Calculated properties

Q: What does r²SCAN give for neutral interstitial hydrogen in TiSc2SrO6 (Pmn21) (40-atom supercell)?
A: The total spin moment per cell is 1 μ_B and the largest single-site spin moment (m_max) is 0.633 μ_B.

Q: What does r²SCAN give for substitutional bismuth on the selenium site (site 3 of 3) in ordered CsLaS0.5Se1.5 (P3m1) (1 out of 12)?
A: The total spin moment per cell is 1 μ_B and the largest single-site spin moment (m_max) is 0.511 μ_B.

Task: estimate the r²SCAN result for substitutional platinum on the silver site in CdAg2SiSe4 (I-42m) (1 out of 8) (remark: doubtful).
Answer: total spin moment per cell 0.332 μ_B and largest single-site spin moment (m_max) 0.149 μ_B

Q: What does GGA-PBEsol give for a neutral zirconium monovacancy in ZrAg2K2S4 (C2) (36-atom supercell) (remark: doubtful: the moment doesn't fit the electron count, so bands are partly filled on this k-mesh)?
A: The total spin moment per cell is 2.995 μ_B and the largest single-site spin moment (m_max) is 0.381 μ_B.

Task: estimate the HSE result for a neutral germanium monovacancy (site 2 of 2) in ordered TiPtGe0.5Si0.5 (R3m) (48-atom supercell) (remark: doubtful).
Answer: total spin moment per cell 0.500 μ_B and largest single-site spin moment (m_max) 0.150 μ_B

Task: estimate the SCAN+rVV10 result for substitutional scandium on the tantalum site in Ta2MgO6 (P42/mnm) (1 out of 8) (remark: doubtful: the moment doesn't fit the electron count, so bands are partly filled on this k-mesh).
Answer: total spin moment per cell 0.895 μ_B and largest single-site spin moment (m_max) 0.230 μ_B

Q: What does rev-vdW-DF2 give for substitutional bismuth on the titanium site (site 1 of 2) in 6H-TiBaO3 (1 out of 6)?
A: The total spin moment per cell is 0.938 μ_B and the largest single-site spin moment (m_max) is 0.161 μ_B.

Q: What does LDA give for substitutional silver on the tin site in LN-type SnZnO3 (1 out of 8)?
A: The total spin moment per cell is 0.999 μ_B and the largest single-site spin moment (m_max) is 0.323 μ_B.

Q: What does BEEF-vdW give for La substituting for Ba in BaCoSO (P21/m) (1 in 8)?
A: The total spin moment per cell is 1.002 μ_B and the largest single-site spin moment (m_max) is 2.162 μ_B.

Task: estimate the r²SCAN result for substitutional germanium on the arsenic site (next to 4 Al) in Al2GaAs3 (P63mc) (1 out of 24) (remark: doubtful: the moment doesn't fit the electron count, so bands are partly filled on this k-mesh).
Answer: total spin moment per cell 0.556 μ_B and largest single-site spin moment (m_max) 0.116 μ_B

Task: estimate the r²SCAN result for a neutral copper antisite on the palladium site in GaCuPdO4 (Imma) (28-atom supercell).
Answer: total spin moment per cell 3 μ_B and largest single-site spin moment (m_max) 0.825 μ_B

Q: What does r2SCAN+SOC give for Fe substituting for Pt in Li2PtH6 (Fm-3m) (1 in 8)?
A: The total spin moment per cell is 1.999 μ_B, the largest single-site spin moment (m_max) is 2.139 μ_B and the largest orbital moment magnitude on any atom is 0.710 μ_B.

Task: estimate the HSE result for substitutional silicon on the carbon site in GaMnMoC (P63mc) (1 out of 8).
Answer: total spin moment per cell 19.58 μ_B and largest single-site spin moment (m_max) 3.487 μ_B

Q: What does PBEsol+SOC give for substitutional vanadium on the titanium site in TiSr2O3F2 (P4/nmm) (25% V substitution)?
A: The total spin moment per cell is 0.998 μ_B, the largest single-site spin moment (m_max) is 0.862 μ_B and the largest orbital moment magnitude on any atom is 0.025 μ_B.

Task: estimate the GGA-PBEsol result for substitutional cobalt on the tin site in NaCl-type SnTe (1 out of 16).
Answer: total spin moment per cell 3 μ_B and largest single-site spin moment (m_max) 1.876 μ_B

Q: What does r2SCAN+rVV10 give for substitutional mercury on the indium site (4-fold site) in a sheet of In2ZnS4 (1 out of 8) (remark: doubtful: the moment doesn't fit the electron count, so bands are partly filled on this k-mesh)?
A: The total spin moment per cell is 0.556 μ_B and the largest single-site spin moment (m_max) is 0.094 μ_B.

Task: estimate the GGA-PBEsol result for substitutional bismuth on the selenium site (site 2 of 4) in Zn7S3Se4 (R3m) (1 out of 12) (remark: doubtful: the moment doesn't fit the electron count, so bands are partly filled on this k-mesh).
Answer: total spin moment per cell 0.556 μ_B and largest single-site spin moment (m_max) 0.110 μ_B

Task: estimate the v2-sregTM result for substitutional nitrogen on the oxygen site (site 2 of 3) in WBaO4 (P21/m) (1 out of 16).
Answer: total spin moment per cell 1.01 μ_B and largest single-site spin moment (m_max) 0.453 μ_B

Task: estimate the r2SCAN+D3(BJ)-ATM result for a neutral Pd vacancy (site 2 of 5) in VPd14Ga (P4/mmm) (32-atom cell) (remark: doubtful).
Answer: total spin moment per cell 1.618 μ_B

Q: What does r2SCAN+rVV10 give for substitutional molybdenum on the antimony site (site 1 of 3) in SbTe (P-3m1) (1 out of 18)?
A: The total spin moment per cell is 2.985 μ_B and the largest single-site spin moment (m_max) is 2.325 μ_B.

Q: What does LDA give for substitutional carbon on the nitrogen site in InBN2 (I-42d) (1 out of 16)?
A: The total spin moment per cell is 1 μ_B and the largest single-site spin moment (m_max) is 0.357 μ_B.

Task: estimate the GAM result for substitutional bismuth on the sulfur site (next to 1 Li) in Tl2ThLi2S4 (C2/m) (1 out of 16).
Answer: total spin moment per cell 1.004 μ_B and largest single-site spin moment (m_max) 0.286 μ_B

Q: What does rVV10 give for a neutral tantalum monovacancy in TaOCl2Br (C2/m) (30-atom supercell)?
A: The total spin moment per cell is 0.983 μ_B and the largest single-site spin moment (m_max) is 0.128 μ_B.

Task: estimate the GGA-PBEsol result for Al substituting for Ge in Mn2CoGe (F-43m) (1 in 8) (remark: doubtful: a reported test of magnetic order or of stability may not show what is said of it).
Answer: total spin moment per cell 23 μ_B and largest single-site spin moment (m_max) 2.637 μ_B